BaBr2F8 (I-4)
functional: r2SCAN
remark: without LO-TO splitting
highest Γ-point phonon frequency: 534 cm⁻¹

luzonite-type In₃GaAs₄ (P4̄3m), conduction-band electrons
functional: HSE06+SOC
900 K Seebeck coefficient when doped to 1e+18 carriers per cubic centimeter: -214 uV/K
900 K Seebeck coefficient when doped to 1e+19 carriers per cubic centimeter: -104 uV/K

AgCuAl₂Te₄ (I4̄), conduction-band electrons
functional: r²SCAN+SOC
600 K Seebeck coefficient when doped to 1e+18 carriers per cubic centimeter: -395 uV/K
600 K Seebeck coefficient when doped to 1e+19 carriers per cubic centimeter: -227 uV/K
600 K Seebeck coefficient when doped to 1e+20 carriers per cubic centimeter: -147 uV/K
600 K Seebeck coefficient when doped to 1e+21 carriers per cubic centimeter: -96 uV/K

KNdPdO₃ (C2/m), p-type carriers
functional: HSE06
300 K Seebeck coefficient when doped to 1e+18 carriers per cubic centimeter: 726 uV/K
300 K Seebeck coefficient when doped to 1e+19 carriers per cubic centimeter: 527 uV/K
300 K Seebeck coefficient when doped to 1e+20 carriers per cubic centimeter: 329 uV/K
300 K Seebeck coefficient when doped to 1e+21 carriers per cubic centimeter: 133 uV/K

MgZn₄O₅ (P3m1), T = 300 K
functional: r2SCAN
lattice thermal conductivity (k_L): 30 W/(m·K)
κ_L (isotopically pure): 33 W/(m·K)
κ_L at 100 nm grain size: 16 W/(m·K)
phonon thermal diffusivity: 11 mm²/s
C_V: 2.76 MJ/(m³ K)
heat-capacity-weighted mean anharmonic linewidth relative to frequency (%): 0.83

AlGeP (P3m1), T = 600 K
functional: r2SCAN
median heat-carrier MFP: 67 nm
median phonon group velocity (heat-carrying modes): 3.3 km/s
thermal-conductivity-weighted median phonon lifetime: 21 ps

lithium dihydrogen arsenate (Pna2₁), conduction-band electrons
functional: r²SCAN+SOC
900 K Seebeck coefficient when doped to 1e+18 carriers per cubic centimeter: -569 uV/K
900 K Seebeck coefficient when doped to 1e+19 carriers per cubic centimeter: -372 uV/K
900 K Seebeck coefficient when doped to 1e+20 carriers per cubic centimeter: -185 uV/K

Cs₂Hg₃Ge₂S₈ (P1̄), conduction-band electrons
functional: r²SCAN+SOC
900 K Seebeck coefficient when doped to 1e+18 carriers per cubic centimeter: -563 uV/K
900 K Seebeck coefficient when doped to 1e+19 carriers per cubic centimeter: -368 uV/K
900 K Seebeck coefficient when doped to 1e+20 carriers per cubic centimeter: -198 uV/K
900 K Seebeck coefficient when doped to 1e+21 carriers per cubic centimeter: -77 uV/K